## ferroelectric orthorhombic hafnium dioxide, Ta_Hf-La_Hf associate, charge-state-specific ground-state geometry
DD-r²SCAN results
remark: not checked against measurements
charge-state -1 relaxation volume, Fermi level pinned to the valence band edge: 13.2 Å3
relaxation volume for q = -1, EF at the CBM: 11.4 Å3

## corundum (aluminium oxide), Y_Al-La_Al associate, charge-state-specific ground-state geometry
DD-r²SCAN results
remark: not checked against measurements
charge-state +2 relaxation volume, Fermi level pinned to the valence band edge: 31.4 Å3
relaxation volume for q = +2, EF at the CBM: 47.5 Å3

## zinc-blende gallium(III) arsenide (F-43m), Liᵢ-Ga_As associate, charge-state-specific ground-state geometry
DD-r²SCAN results
remark: the spin is unsure
charge-state +1 relaxation volume, Fermi level pinned to the valence band edge: 14.0 Å3
relaxation volume for q = +1, EF at the CBM: 32.3 Å3
biaxial strain coefficient of the defect formation energy ((001) plane, tensile positive), lowest value over all orientations, charge state +1, Fermi energy at the valence-band edge: -100 meV/%
maximum dE_f/dε over defect orientations for biaxial tensile strain in the (001) plane, q = +1, EF at the VBM: -62 meV/%
strain derivative of the defect formation energy for uniaxial stress along [110] (tensile strain positive), charge state +1, EF at the VBM, minimum over defect orientations: -70 meV/%
formation energy change per unit tensile strain under [110] uniaxial stress, highest value over orientations, q = +1, EF at the valence band maximum: 9 meV/%

## 4H-carborundum, Oᵢ-Sc_Si associate, charge-state-specific ground-state geometry
DD-r²SCAN results
remark: the spin is unsure; not checked against measurements
charge-state +1 relaxation volume, Fermi level pinned to the valence band edge: 17.8 Å3
relaxation volume for q = +1, EF at the CBM: 18.2 Å3
∂E^f/∂ε_biax, (001) plane, tensile ε > 0, q = +1, EF = VBM: -704 meV/%
strain derivative of the defect formation energy for uniaxial stress along [100] (tensile strain positive), charge state +1, EF at the VBM, minimum over defect orientations: -333 meV/%
formation energy change per unit tensile strain under [100] uniaxial stress, highest value over orientations, q = +1, EF at the valence band maximum: -182 meV/%

## 2H-aluminium nitride, Mg_Al-C_N associate, charge-state-specific ground-state geometry
HSE06 results
remark: not checked against measurements
charge-state -1 relaxation volume, Fermi level pinned to the valence band edge: 8.7 Å3
relaxation volume for q = -1, EF at the CBM: 1.7 Å3
∂E^f/∂ε_biax, (001) plane, tensile ε > 0, q = -1, EF = VBM: -358 meV/%
first derivative of the defect formation energy with respect to tensile strain, [100] uniaxial stress, q = -1, Fermi level pinned at the top of the valence band: -127 meV/%

## beta-trisilicon tetranitride, V_N-Ge_Si associate, charge-state-specific ground-state geometry
HSE06 results
remark: not checked against measurements
charge-state +1 relaxation volume, Fermi level pinned to the valence band edge: 1.8 Å3
relaxation volume for q = +1, EF at the CBM: 4.0 Å3
∂E^f/∂ε_biax, (001) plane, tensile ε > 0, q = +1, EF = VBM: -195 meV/%
strain derivative of the defect formation energy for uniaxial stress along [100] (tensile strain positive), charge state +1, EF at the VBM, minimum over defect orientations: -124 meV/%
formation energy change per unit tensile strain under [100] uniaxial stress, highest value over orientations, q = +1, EF at the valence band maximum: 40 meV/%

## α-quartz GeO2 (P3121), interstitial As, in the lowest form on its migration path
PBEsol results
remark: a rival form or path lies close; not checked against measurements
charge-state -1 relaxation volume, Fermi level pinned to the valence band edge: 34.2 Å3
relaxation volume for q = -1, EF at the CBM: 29.2 Å3

## elemental silicon-I, Sn_Si-Pt_Si associate, charge-state-specific ground-state geometry
DD-r²SCAN results
charge-state -1 relaxation volume, Fermi level pinned to the valence band edge: 9.9 Å3
relaxation volume for q = -1, EF at the CBM: 12.6 Å3
biaxial strain coefficient of the defect formation energy ((001) plane, tensile positive), lowest value over all orientations, charge state -1, Fermi energy at the valence-band edge: -134 meV/%
maximum dE_f/dε over defect orientations for biaxial tensile strain in the (001) plane, q = -1, EF at the VBM: -49 meV/%
strain derivative of the defect formation energy for uniaxial stress along [110] (tensile strain positive), charge state -1, EF at the VBM, minimum over defect orientations: -135 meV/%
formation energy change per unit tensile strain under [110] uniaxial stress, highest value over orientations, q = -1, EF at the valence band maximum: 10 meV/%

## hexagonal lanthanum(III) oxide (P-3m1), V_O-S_O associate, in the lowest-lying minimum on its diffusion path
HSE06 results
remark: not checked against measurements
charge-state +2 relaxation volume, Fermi level pinned to the valence band edge: 21.8 Å3
relaxation volume for q = +2, EF at the CBM: 23.4 Å3

## cubic BAs (F-43m), Be on B's site next to a vacancy of As, in its lowest form at each charge
DD-r²SCAN results
remark: not checked against measurements
V_rel (q = 0): -2.0 Å3
formation energy sensitivity to equibiaxial tensile strain in the (001) plane for the defect with charge 0, ∂E_form/∂ε: 27 meV/%
strain sensitivity of the defect formation energy under [110] uniaxial tensile stress, signed minimum over orientations (q = 0): -12 meV/%
strain derivative of the defect formation energy for uniaxial stress along [110] (tensile strain positive), charge state 0, maximum over defect orientations: 39 meV/%

## wurtzite GaN (P63mc), Be on Ga's site next to Zn on Ga's site, in its lowest form at each charge
HSE06 results
remark: the pair may not be bound; not checked against measurements
charge-state -2 relaxation volume, Fermi level pinned to the valence band edge: -4.4 Å3
relaxation volume for q = -2, EF at the CBM: -16.6 Å3
∂E^f/∂ε_biax, (001) plane, tensile ε > 0, q = -2, EF = VBM: 129 meV/%
strain derivative of the defect formation energy for uniaxial stress along [100] (tensile strain positive), charge state -2, EF at the VBM, minimum over defect orientations: 40 meV/%
formation energy change per unit tensile strain under [100] uniaxial stress, highest value over orientations, q = -2, EF at the valence band maximum: 47 meV/%

## diamond-cubic germanium (Fd-3m), Si_Ge-N_Ge associate, charge-state-specific ground-state geometry
r2SCAN results
V_rel (q = 0): -22.0 Å3
minimum dE_f/dε over defect orientations for biaxial tensile strain in the (001) plane, charge state 0: 115 meV/%
(dE_f/dε_∥)_max over orientations, (001) biaxial strain, tension positive, q = 0: 135 meV/%
strain sensitivity of the defect formation energy under [110] uniaxial tensile stress, signed minimum over orientations (q = 0): 6 meV/%
strain derivative of the defect formation energy for uniaxial stress along [110] (tensile strain positive), charge state 0, maximum over defect orientations: 116 meV/%

## zinc-blende indium(III) phosphide, Sn_In-Be_In associate, charge-state-specific ground-state geometry
r2SCAN results
V_rel (q = 0): -24.6 Å3
minimum dE_f/dε over defect orientations for biaxial tensile strain in the (001) plane, charge state 0: 93 meV/%
(dE_f/dε_∥)_max over orientations, (001) biaxial strain, tension positive, q = 0: 99 meV/%
strain sensitivity of the defect formation energy under [110] uniaxial tensile stress, signed minimum over orientations (q = 0): 46 meV/%
strain derivative of the defect formation energy for uniaxial stress along [110] (tensile strain positive), charge state 0, maximum over defect orientations: 49 meV/%

## rutile SnO2 (P42/mnm), Ni on Sn's site, in its lowest form at each charge
DD-r²SCAN results
remark: the spin is unsure; not checked against measurements
charge-state -1 relaxation volume, Fermi level pinned to the valence band edge: -4.4 Å3
relaxation volume for q = -1, EF at the CBM: -13.0 Å3

## β-gallia (C2/m), Gaᵢ-Mg_Ga associate, charge-state-specific ground-state geometry
r2SCAN results
remark: not checked against measurements
V_rel (q = 0): 23.8 Å3
formation energy sensitivity to equibiaxial tensile strain in the (001) plane for the defect with charge 0, ∂E_form/∂ε: -143 meV/%
formation energy change per unit tensile strain under [100] uniaxial stress, defect charge 0: -98 meV/%

## low quartz (silicon dioxide), Cuᵢ-Hf_Si associate, charge-state-specific ground-state geometry
DD-r²SCAN results
remark: not checked against measurements
charge-state +2 relaxation volume, Fermi level pinned to the valence band edge: 15.6 Å3
relaxation volume for q = +2, EF at the CBM: 56.9 Å3